transition-state theory on rev-vdW-DF2//r2SCAN+rVV10 (no better than guessing on published processes) gives the initial uptake of Si2Cl6 after the inhibitor (dimethylamino)trimethylsilane (100 Pa; a full layer wherever it stays) on Si(100)-(2×1), with one H on each dimer atom versus amorphous SiO2 with 4.1 OH per nm² (precursor at 10 Pa) (remark: this method missed its lab check on sticking probabilities; first steps on ideal surfaces, not a film's selectivity; one patch of a glass that a learned potential made; the limits are for a further step that takes 1 s or no time; the slab has a lower form; this approach missed its lab check on selectivity) a lower limit of log10 of the uptake rate on H-terminated Si over that on SiO2 (250 °C) of 5.5 and a upper limit of log10 of the uptake rate on H-terminated Si over that on SiO2 (250 °C) of 8.7.